First-principles data

Formula & Space group & Theory & Remark & Highest optical phonon frequency at Γ [1/cm] \\
\hline
CsZnAs & P$\bar{6}$m2 & DFT (LDA) & without LO-TO splitting & 247 \\